Simulation summary

r²SCAN+rVV10 predicts that the reaction Ru(tmm)(CO)3 → Ru(tmm)(CO)2* + CO (Ru(tmm)(CO)3 = tricarbonyl(trimethylenemethane)ruthenium) at a full inhibitor layer of aniline (bound by aniline + OH* → C6H6N* + H2O; 2.7 per nm²), less one molecule per cell, on OH-terminated amorphous TiO₂ (4.1 OH nm⁻²) (surface cell area 1.46 nm²) (remark: an unconfirmed saddle; one patch of a glass that a learned potential made) has a reacting Ru-O distance at the transition state of 2.61 Å and a reacting Ru-C distance at the transition state of 2.64 Å.

DD-PBE0 on r²SCAN+rVV10 geometries gives a rutile TiO₂ supercell (8 formula units) containing 1 oxygen vacancy and 2 Al substituting for Ti ((001) layer lattice-matched by strain to RuO₂, lowest in energy of the arrangements tried, Cm space group) (remark: not checked against measurements) a calculated band gap of 3.8 eV.

transition-state theory on r²SCAN+rVV10 gives the reaction O-[C3H7Cl2Si]* + HfCp(NMe2)3 → O-Hf(C5H5)(NMe2)2* + [C3H7Cl2Si]NMe2 (HfCp(NMe2)3 = (cyclopentadienyl)tris(dimethylamido)hafnium) at a full inhibitor layer of trichloro(propyl)silane (bound by Si(nPr)Cl3 + H* → SiC3H7Cl2* + HCl; 2.5 per nm²) on amorphous HfO2 with 6.7 OH per nm² (1.19 nm² cell, gas at 10 Pa) (remark: not checked against measurements; from a constrained structure, not a true saddle; one patch of a glass that a learned potential made; the final products' energy is unknown; with estimated vibrations) a log10 of the net rate per site in s⁻¹, ignoring competing reactions (150 °C) of -42.0, a log10 of the net rate per site in s⁻¹, ignoring competing reactions (250 °C) of -35.3 and a log10 of the net rate per site in s⁻¹, ignoring competing reactions (350 °C) of -30.8.

RPBE + harmonic transition-state theory on rescaled rev-vdW-DF2 geometries and vibrations gives C diffusion into the stepped Ir(211) surface (1.4 C nm⁻², initial state: lowest-energy site ≤ 2.15 Å deep, final state: lowest-energy site 2.15–4.3 Å deep) a log10 of the rate constant in s⁻¹ (200 °C) of -14.3, a log10 of the rate constant in s⁻¹ (300 °C) of -9.6 and a log10 of the rate constant in s⁻¹ (400 °C) of -6.3.